{"compound": "pristine molybdenum (110) substrate", "system": "surface Mo atom (bonded to 10 Mo, and to Cl and Ta of the adsorbate; 0.1 Å above the adsorbate-free surface's top heavy atom; one of 4 alike) beside reacted TaCl5 (split into Cl3Ta (on Mo) and 2 × Cl (on Mo)), coverage 0.89 per nm²", "method": "r2SCAN+rVV10", "remark": "other products may be lower", "shortest Mo–Mo bond length [Å]": 2.57, "largest bond length d(Mo–Mo) [Å]": 3.22, "length of the Mo-Cl bond to the adsorbed species [Å]": 2.59, "length of the Mo-Ta bond to the adsorbed species [Å]": 2.69}